Calculated properties

Formula; System; Method; Result
Gd-doped polar orthorhombic HfO₂ (Pca2₁) with Gd on 12.5% of cation sites and charge-compensating vacancies on 3.12% of O sites; (111) film, in-plane biaxial strain 0%, a single quasi-random Hf₂₈Gd₄O₆₂ configuration; r²SCAN+rVV10; "average QTAIM atomic charge of Gd 2.21 e; average QTAIM atomic charge of Hf 2.72 e; average QTAIM atomic charge of O -1.37 e"
Gd-doped polar orthorhombic Hf₀.₅Zr₀.₅O₂ (Pca2₁) with Gd on 12.5% of cation sites and charge-compensating vacancies on 3.12% of O sites; on a (111) polar-phase template at -2% epitaxial strain, in its own energetically favored orientation, one Hf₁₄Zr₁₄Gd₄O₆₂ quasirandom configuration; r²SCAN+rVV10; "average QTAIM atomic charge of Gd 2.20 e; average QTAIM atomic charge of Hf 2.72 e; average QTAIM atomic charge of Zr 2.68 e; average QTAIM atomic charge of O -1.36 e"